First-principles data

an O vacancy holding one H in amorphous In-Ga-Zn oxide (In:Ga:Zn = 1:4:1), mean over sites | DD-PBE0 (remark: a learned potential made the glass; not checked against measurements) | reaction energy per H for filling the vacancy from H₂ gas (negative = favorable), charge state 0 when empty and +1 when filled, Fermi level at the CBM 0.29 eV | reaction energy per H for filling the vacancy from H₂ gas (negative = favorable), charge state +2 when empty and +1 when filled, Fermi level at the CBM -1.34 eV
one H atom captured in an O vacancy in a-InGaZnO_x (In:Ga:Zn = 1:3:6), mean over sites | r2SCAN (remark: a learned potential made the glass; not checked against measurements) | reaction energy per H for filling the vacancy from H₂ gas (negative = favorable), charge state 0 when empty and +1 when filled, Fermi level at the CBM -0.55 eV | reaction energy per H for filling the vacancy from H₂ gas (negative = favorable), charge state +2 when empty and +1 when filled, Fermi level at the CBM -0.44 eV
two H trapped at one O vacancy in amorphous In–Ga–Zn–O with an In:Ga:Zn cation ratio of 2:1:3, mean over sites | HSE06 (remark: a learned potential made the glass; not checked against measurements) | reaction energy per H for filling the vacancy from H₂ gas (negative = favorable), charge state 0 when empty and 0 when filled, Fermi level at the CBM 0.20 eV | reaction energy per H for filling the vacancy from H₂ gas (negative = favorable), charge state +2 when empty and 0 when filled, Fermi level at the CBM 0.42 eV
two H trapped at one O vacancy in amorphous In–Ga–Zn–O with an In:Ga:Zn cation ratio of 3:2:1, mean over sites | HISS (remark: a learned potential made the glass; not checked against measurements) | reaction energy per H for filling the vacancy from H₂ gas (negative = favorable), charge state 0 when empty and 0 when filled, Fermi level at the CBM 0.02 eV | reaction energy per H for filling the vacancy from H₂ gas (negative = favorable), charge state +2 when empty and 0 when filled, Fermi level at the CBM -0.20 eV